Simulation summary

Ru at the Σ5 (001) twist grain boundary in fcc Cu, substituting for Cu, 1.56 solute atoms per nm² / LDA (remark: the functionals differ on the solute's moment) / Ru solute magnetic moment: 0.00 Bohr magnetons